DFT results

Calculations on the (100) As2 La1 Pd7 surface [I4/mmm, #139] (t_film = 6.2 Å) with DFT-r2SCAN yield a mean distance to the nearest neighbour of 2.558 Å, a distance between the film's outermost nuclei of 4.406 Å and a shortest distance between two atoms of 2.441 Å. With PET-OMat-S (machine-learned potential), we obtain for SrAsH [P21/m] a bulk modulus of 33 GPa. With vdW-DF, we obtain for the (10-10) Cu1 Ge1 Sc1 surface [P-62m, #189] (t_film = 16.7 Å) (remark: doubtful: it includes the strain energy of another functional's geometry) a surface energy of 1.62 J/m². Calculations on a selenium dopant on a bromine site (SeBr) in Br1 Li1 [P42/mnm, #136] (site fraction 1/16) with DFT-HSE06 (remark: doubtful: it includes the strain energy of another functional's geometry) yield a substitution energy of 2.72 eV. Calculations on Ga substituting for Cd (next to 4 S) in CdZn3S3Se [P3m1] (1 in 8) with DFT-r2SCAN yield a lattice constant a of 3.919 Å, a lattice constant c of 26.08 Å, a mean distance from the doped site to its 4 nearest neighbours of 2.432 Å and a change in volume per atom of -0.147 %. Calculations on the (10-10) In2 N1 Ti6 surface [P-3m1, #164] (t_film = 20.4 Å) with DFT (LDA) yield a work function of 4.34 eV. With DFT-r2SCAN, we obtain for a neutral aluminum vacancy (VAl) (site 1 of 2) in Al4 Co1 Ir1 Ni2 [I4mm, #107] (32-atom simulation cell) a mean outward shift of the defect site's first shell of neighbours of -0.035 Å and a largest shift of a host atom of 0.115 Å. Calculations on Cd substituting for Cu in CaNi3CuB [P6/mmm] (1 in 6) with DFT-r2SCAN yield a density of states within about 0.4 eV of the Fermi level of 0.367 states/eV per atom. Calculations on Ti2V2CN3 [R-3m] with DFT-HSE06 yield a calculated band gap of 0.00 eV. With DFT-HSE06, we obtain for RbCdIrCl6 [P312] a volume of 30.3 Å³ per atom. Calculations on the (010) Mg1 Te3 Zn2 surface [Cmc21, #36] (t_film = 11.4 Å) with BLYP yield an electron affinity of 3.05 eV. With DFT-PBEsol, we obtain for a gallium dopant on an iron site (GaFe) (site 1 of 6) in Co1 Fe11 [P-6m2, #187] (with 9.09% gallium) a lattice constant a of 2.462 Å, a lattice constant c of 23.23 Å, a mean distance from the doped site to its 12 nearest neighbours of 2.490 Å and a change in volume per atom of 3.466 %. Calculations on a (10-10) film of MgCd3Zn2S6 (about 12 Å thick ({11-20} on the underlying hexagonal axes), with Te for the outermost S) with DFT-r2SCAN yield an electron affinity of 3.56 eV. With DFT-PBEsol, we obtain for Hf1 Ni1 Si2 Ti1 [I-4m2, #119] a volume of 15.0 Å³ per atom. Calculations on the (010) surface of FeIr5 [Cm] (4.1 Å film) with DFT-r2SCAN yield a magnetic moment of 0.70 μB per atom. Calculations on a (001)-oriented slab of Hf1 Sb1 Ti2 (ca. 8 Å thick, in the ordered crystal's own setting, outermost Ti sites occupied by Zr) with DFT-r2SCAN (remark: doubtful) yield a work function of 3.82 eV. Calculations on a zinc dopant on a cadmium site (ZnCd) in Cd1 Hg3 Se4 [I-42m, #121] (site fraction 1/4) with optB88-vdW (remark: doubtful: it includes the strain energy of another functional's geometry) yield a substitution energy of -0.17 eV. Calculations on the (100) N5 Zr4 surface [I4/m, #87] (t_film = 3.6 Å) with MS0 (remark: doubtful) yield a work function of 2.07 eV. With MACE-MPA-0 (machine-learned potential), we obtain for Al1 Li1 Mo1 Os1 [F-43m, #216] (remark: without LO-TO splitting) a highest zone-center phonon of 456 cm⁻¹. With BEEF-vdW, we obtain for the (10-10) Ag3 Ca2 Mg1 surface [P-3m1, #164] (t_film = 8.7 Å) a work function of 3.39 eV. With DFT-PBEsol, we obtain for As4 Cd1 In2 Sn1 [I-42m, #121] a bulk modulus of 55 GPa. Calculations on the (11-20) Ga1 Mg3 surface [P-6m2, #187] (t_film = 6.4 Å) with DFT-HSE06 (remark: doubtful) yield a work function of 3.54 eV. Calculations on the (110) Ga1 Sc2 Zn1 surface [Fm-3m, #225] (t_film = 9.3 Å) with HISS yield a work function of 3.95 eV. Calculations on beta-RbSiH3 with DFT-PBEsol yield a volume of 17.2 Å³ per atom.